## amorphous InGaZnO4 with a low mass density of 4.75 g cm⁻³, O atom (bonded to 1 In and 2 Ga at 1.83 to 2.16 Å), defect-free, quenched sample 3
LAK on r2SCAN geometries results
remark: such values missed their lab check; a learned potential made the glass
¹⁷O quadrupolar coupling constant C_Q: 5.48 MHz

## amorphous SiO2 with 4.1 OH per nm², reaction [C6H4N3]* + RuO4 → [C6H4N3]O2RuO2* at a full inhibitor layer of benzotriazole (bound by benzotriazole + OH* → C6H4N3* + H2O; 2.1 per nm²), 1.45 nm² cell
HSE06-D3(BJ)//r2SCAN+rVV10 results
remark: not checked against measurements; one patch of a glass that a learned potential made; the slab has a lower form
transition-state energy referenced to the reactants at infinite separation: 0.00 eV
surface reaction barrier starting from the adsorbed state: 0.69 eV
adsorbed-product state energy with respect to the isolated reactants: -1.76 eV

## gas-phase electron-impact dissociative ionization e + Ru(CO)3(OH2) → Ru(CO)3⁺ + H2O + 2e
r2SCAN-D4//ωB97X-D3(BJ) results
remark: not checked against measurements
thermochemical onset at 0 K: 8.71 eV

## one V atom on free-standing pristine monolayer 1T-ZrS2, where it lands, in a periodic sheet of 48 atoms
HSE06+rVV10 on r2SCAN+rVV10 geometries results
remark: the spin state depends on the k-mesh
E_HOMO vs. vacuum level on the side with the atom: -5.14 eV
E_LUMO − E_vac (atom side): -4.72 eV